Calculated properties

| formula | system | functional | remark | result |
|---|---|---|---|---|
| Al in place of one Mo atom 4.6 Å below the Si-terminated hexagonal MoSi2(10-11) surface | - | r2SCAN+rVV10 on rescaled rev-vdW-DF2 geometries | the same calculation in rev-vdW-DF2 missed its lab check on pure metals | ΔE_sub (Al from Al(s), Mo to Mo(s)) 3.10 eV |
| Al-terminated Al3Ta(110) with one Ta atom 4.0 Å below the surface replaced by Cu | - | r2SCAN+rVV10 on rescaled rev-vdW-DF2 geometries | the same calculation in rev-vdW-DF2 missed its lab check on pure metals | ΔE_sub (Cu from Cu(s), Ta to Ta(s)) 1.88 eV |
| I-substituted C54-TiSi2(111) (Si-terminated, one Si → I, site depth 4.4 Å) | axes a < b < c | BEEF-vdW on rescaled rev-vdW-DF2 geometries | the same calculation in rev-vdW-DF2 missed its lab check on pure metals; the clean surface is partly reconstructed | substitution energy ΔE_sub (I source: HI gas minus 0.5 H2, Si sink: solid Si) 2.93 eV |
| substitutional Zr at the Al site 4.4 Å below the Al/Ir-terminated IrAl(110) surface | - | RPBE on rescaled rev-vdW-DF2 geometries | the same calculation in rev-vdW-DF2 missed its lab check on pure metals | ΔE_sub (Zr from Zr(s), Al to Al(s)) 0.66 eV |
| P in place of one Sc atom in the top plane of the Sc-terminated ScSi(010) surface | axes c < a < b, P relaxes off the site | r2SCAN+rVV10 on rescaled rev-vdW-DF2 geometries | the same calculation in rev-vdW-DF2 missed its lab check on pure metals; run without spin, though it may be magnetic; metastable, as the impurity lies over 1 eV lower away from the site | P-on-Sc defect formation energy E_f (chemical potentials: gas-phase PH3 − 3/2 H2 for P, elemental solid for Sc) 1.71 eV; ΔE_seg (this site minus the equivalent site at 4.8 Å depth) -1.27 eV |
| CoSi2(110) slab with one Mo atom substituted at the Si site 3.8 Å below its Co/Si-terminated surface | - | RPBE on rescaled rev-vdW-DF2 geometries | the same calculation in rev-vdW-DF2 missed its lab check on pure metals | ΔE_sub (Mo from Mo(s), Si to Si(s)) 0.70 eV |
| P in place of one Al atom 5.7 Å below the Al-terminated NiAl(100) surface | - | BEEF-vdW on rescaled rev-vdW-DF2 geometries | the same calculation in rev-vdW-DF2 missed its lab check on pure metals; the clean slab may be magnetic; run without spin, though it may be magnetic | P-on-Al defect formation energy E_f (chemical potentials: gas-phase PH3 − 3/2 H2 for P, elemental solid for Al) 1.09 eV |
| substitutional Cu on the Ta site in amorphous Ta50C25N25 | mean over sites | RPBE on r2SCAN geometries | not checked against measurements; a learned potential made the glass | E_sub (vs. bulk Cu and bulk Ta) 1.83 eV |
| stepped Rh(211) with one top-plane Rh atom replaced by As | - | rev-vdW-DF2 | this method missed its lab check on pure metals | As-on-Rh defect formation energy E_f (chemical potentials: gas-phase AsH3 − 3/2 H2 for As, elemental solid for Rh) -3.14 eV; ΔE_seg (this site minus the equivalent site at 4.5 Å depth) -2.39 eV |
| substitutional O at the Co site 4.3 Å below the Co/Si-terminated CoSi(100) surface | O relaxes off the site | rev-vdW-DF2 | this method missed its lab check on pure metals; the clean slab may be magnetic | substitution energy with O referenced to gas-phase H2O minus H2 and Co to ferromagnetic bulk Co 2.92 eV |
| RhAl(110) slab with one C atom substituted at the Rh site 4.3 Å below its Al/Rh-terminated surface | C relaxes off the site | RPBE on rescaled rev-vdW-DF2 geometries | the same calculation in rev-vdW-DF2 missed its lab check on pure metals | substitutional defect formation energy (μ_C from gaseous CH4 minus 2 H2, μ_Rh from bulk solid Rh) 6.86 eV |
| O in place of one Cu atom 2.1 Å below the Cu(111) surface | O relaxes off the site | r2SCAN+rVV10 on rescaled rev-vdW-DF2 geometries | the same calculation in rev-vdW-DF2 missed its lab check on pure metals | O_Cu defect formation energy with chemical potentials from gas-phase H2O minus H2 for O and the elemental solid for Cu 2.57 eV; ΔE_seg (this site minus the equivalent site at 4.1 Å depth) -0.09 eV |
| one F atom filling a single Ru vacancy in the uppermost plane of the Al/Ru-terminated RuAl (110) facet | F relaxes off the site | rev-vdW-DF2 | this method missed its lab check on pure metals | substitution energy ΔE_sub (F source: HF gas minus 0.5 H2, Ru sink: solid Ru) -0.92 eV; ΔE_seg (this site minus the equivalent site at 4.2 Å depth) -3.25 eV |
| F in place of one Si atom 3.5 Å below the Ni-terminated δ-Ni2Si(100) surface | axes b < a < c | RPBE on rescaled rev-vdW-DF2 geometries | the same calculation in rev-vdW-DF2 missed its lab check on pure metals; the clean slab may be magnetic | substitution energy ΔE_sub (F source: HF gas minus 0.5 H2, Si sink: solid Si) 4.14 eV |
| substitutional Rh on the Ta site in amorphous Ta39Al14N47 | mean over sites | RPBE on r2SCAN geometries | not checked against measurements; a learned potential made the glass | E_sub (vs. bulk Rh and bulk Ta) 1.28 eV |
| Si in place of one N atom in the top plane of the N-terminated ε-TaN(10-11) surface | Si relaxes off the site | BEEF-vdW on rescaled rev-vdW-DF2 geometries | the same calculation in rev-vdW-DF2 missed its lab check on pure metals; metastable, as the impurity lies lower away from the site | substitution energy (Si taken from solid Si, N returned to gaseous NH3 minus 3/2 H2) 1.71 eV; ΔE_seg (this site minus the equivalent site at 4.8 Å depth) -3.60 eV |
| Ru in place of one Al atom in the top plane of the Al/Sc-terminated Al3Sc(111) surface | Ru relaxes off the site | BEEF-vdW on rescaled rev-vdW-DF2 geometries | the same calculation in rev-vdW-DF2 missed its lab check on pure metals | ΔE_sub (Ru from Ru(s), Al to Al(s)) 0.20 eV; ΔE_seg (this site minus the equivalent site at 4.9 Å depth) 0.38 eV |
| Mn substituting for one Ta atom at a depth of 2.2 Å in Ta(110) | - | RPBE on rescaled rev-vdW-DF2 geometries | the same calculation in rev-vdW-DF2 missed its lab check on pure metals; a lower magnetic state may have been missed | substitutional defect formation energy E_f (μ_Mn from the isolated atom, μ_Ta from the elemental solid) -3.16 eV |
| substitutional Hf at the Ni site 0.3 Å below the Ni/Si-terminated NiSi(111) surface | axes b < a < c, Hf relaxes off the site | r2SCAN+rVV10 on rescaled rev-vdW-DF2 geometries | the same calculation in rev-vdW-DF2 missed its lab check on pure metals | formation energy of substitutional Hf on the Ni site, referenced to solid Hf and ferromagnetic solid Ni 0.29 eV |
| Ge in place of one Ru atom in the top plane of the Ru(10-11) surface | - | RPBE on rescaled rev-vdW-DF2 geometries | the same calculation in rev-vdW-DF2 missed its lab check on pure metals | ΔE_sub (Ge from Ge(s), Ru to Ru(s)) -1.58 eV; ΔE_seg (this site minus the equivalent site at 4.4 Å depth) -1.83 eV |
| W on Ti's site in amorphous Ti42Si8N50 | mean over sites | RPBE on r2SCAN geometries | not checked against measurements; a learned potential made the glass | E_sub (vs. bulk W and bulk Ti) 2.58 eV |
| N in place of one W atom 3.1 Å below the Si-terminated tetragonal WSi2(112) surface | N relaxes off the site | r2SCAN+rVV10 on rescaled rev-vdW-DF2 geometries | the same calculation in rev-vdW-DF2 missed its lab check on pure metals; metastable, as a structure with a displaced host atom lies lower | N-on-W defect formation energy E_f (chemical potentials: gas-phase NH3 − 3/2 H2 for N, elemental solid for W) 3.49 eV; ΔE_seg (this site minus the equivalent site at 5.1 Å depth) -1.28 eV |
| Ru in place of one Ni atom in the top plane of the ferromagnetic Ni(111) surface | - | r2SCAN+rVV10 on rescaled rev-vdW-DF2 geometries | the same calculation in rev-vdW-DF2 missed its lab check on pure metals | formation energy of substitutional Ru on the Ni site, referenced to solid Ru and ferromagnetic solid Ni 0.52 eV; ΔE_seg (this site minus the equivalent site at 4.0 Å depth) 0.05 eV |
| (100) face of molybdenum with one phosphorus atom incorporated substitutionally in its first atomic layer | - | rev-vdW-DF2 | this method missed its lab check on pure metals; metastable, as the impurity lies lower away from the site | P-on-Mo defect formation energy E_f (chemical potentials: gas-phase PH3 − 3/2 H2 for P, elemental solid for Mo) -2.40 eV; ΔE_seg (this site minus the equivalent site at 4.6 Å depth) -2.51 eV |
| In in place of one Cu atom 3.5 Å below the Al-terminated θ-CuAl2(001) surface | - | RPBE on rescaled rev-vdW-DF2 geometries | the same calculation in rev-vdW-DF2 missed its lab check on pure metals | In-on-Cu defect formation energy E_f (chemical potentials: gas-phase InH3 − 3/2 H2 for In, elemental solid for Cu) 0.23 eV |
| Ru substituting for one Ir atom at a depth of 1.8 Å in Ir(100) | - | r2SCAN+rVV10 on rescaled rev-vdW-DF2 geometries | the same calculation in rev-vdW-DF2 missed its lab check on pure metals; the real surface reconstructs, unlike this one | ΔE_sub (Ru from Ru(s), Ir to Ir(s)) -0.23 eV; ΔE_seg (this site minus the equivalent site at 3.8 Å depth) -0.12 eV |
| substitutional Ta at a top-layer Si site of the Si-terminated TaSi2(10-12) surface | - | BEEF-vdW on rescaled rev-vdW-DF2 geometries | the same calculation in rev-vdW-DF2 missed its lab check on pure metals | ΔE_sub (Ta from Ta(s), Si to Si(s)) 2.15 eV; ΔE_seg (this site minus the equivalent site at 4.2 Å depth) 0.31 eV |
| Si-terminated Mo3Si(110) with one Mo atom 1.5 Å below the surface replaced by Br | Br relaxes off the site | RPBE on rescaled rev-vdW-DF2 geometries | the same calculation in rev-vdW-DF2 missed its lab check on pure metals; metastable, as the impurity lies lower away from the site | substitution energy ΔE_sub (Br source: HBr gas minus 0.5 H2, Mo sink: solid Mo) 2.39 eV; ΔE_seg (this site minus the equivalent site at 4.1 Å depth) -2.82 eV |
| Sb on W's site in amorphous W2N | mean over sites | RPBE on r2SCAN geometries | not checked against measurements; a learned potential made the glass | E_sub (vs. bulk Sb and bulk W) 1.19 eV |
| substitutional Mo on the Ti site in amorphous Ti42Si8N50 | mean over sites | r2SCAN | not checked against measurements; a learned potential made the glass | E_sub (vs. bulk Mo and bulk Ti) 2.40 eV |
| Ru in place of one Zr atom 1.1 Å below the Si-terminated ZrSi2(021) surface | axes c < a < b | BEEF-vdW on rescaled rev-vdW-DF2 geometries | the same calculation in rev-vdW-DF2 missed its lab check on pure metals | ΔE_sub (Ru from Ru(s), Zr to Zr(s)) 1.13 eV; ΔE_seg (this site minus the equivalent site at 4.6 Å depth) -1.40 eV |
| substitutional Sn on the Ta site in amorphous Cu50Ta50 | mean over sites | r2SCAN | not checked against measurements; a learned potential made the glass; only 2 sites gave a value | E_sub (vs. bulk Sn and bulk Ta) 0.07 eV |